Q: What does transition-state theory on r²SCAN+rVV10 give for the reaction Ru(EtCp)2 → RuC14H17* + H* (Ru(EtCp)2 = bis(ethylcyclopentadienyl)ruthenium) at a full inhibitor layer of (dimethylamino)trimethylsilane (bound by SiMe3(NMe2) → SiC3H9* + C2H6N*; 0.7 per nm²) on dehydrated amorphous SiO2 with 1.4 free OH groups per nm² and strained, exposed Si atoms (in-plane cell area 1.45 nm², pressure of the gas 10 Pa) (remark: not checked against measurements; an unconfirmed saddle; one patch of a glass that a learned potential made; the slab has a lower form; with estimated vibrations)?
A: The Arrhenius activation energy of the surface reaction starting from the adsorbed state at 250 °C is 1.96 eV, the log10(A / s⁻¹) for the reaction from the adsorbed state at 250 °C is 11.1, the log10(k/s⁻¹) from the adsorbed state at 250 °C is -7.8, the log10 of the back-reaction rate constant in s⁻¹ at 250 °C is 2.1 and the log10 of the forward turnover frequency in s⁻¹ at 250 °C, neglecting the reverse reaction is -12.9.

Q: What does transition-state theory on ωB97M-V//r²SCAN+rVV10 give for the reaction O-H* + Hf(NEtMe)4 → O-Hf(NEtMe)3* + HNEtMe (Hf(NEtMe)4 = tetrakis(ethylmethylamido)hafnium) on a-HfO2 with a surface OH coverage of 6.7 per nm² (in-plane cell area 1.19 nm², pressure of the gas 10 Pa) (remark: r2SCAN+rVV10 missed its lab check on sticking probabilities; an upper limit; crowded by its periodic images; includes a rearrangement of the surface; one patch of a glass that a learned potential made)?
A: The Arrhenius activation energy of the surface reaction starting from the adsorbed state at 250 °C is 0.04 eV and the log10(k/s⁻¹) from the adsorbed state at 250 °C is 11.9.

Task: estimate the transition-state theory on optB88-vdW//r²SCAN+rVV10 result for the reaction [C6H5N]H* + Mn(iPr-amd)2 → [C6H5N]Mn(iPr-amd)* + HiPr-amd (Mn(iPr-amd)2 = bis(N,N'-diisopropylacetamidinato)manganese) at a full inhibitor layer of aniline (bound by aniline → C6H6N* + ½ H2; 4.5 per nm²) on bare TiN(100) (1.78 nm² cell, gas at 10 Pa) (remark: not checked against measurements; a structure isn't fully relaxed; from a constrained structure, not a true saddle; with estimated vibrations).
Answer: Arrhenius activation energy of the surface reaction starting from the adsorbed state at 250 °C 5.28 eV, log10(k/s⁻¹) from the adsorbed state at 250 °C -38.8 and log10 of the reaction probability at 250 °C -51.0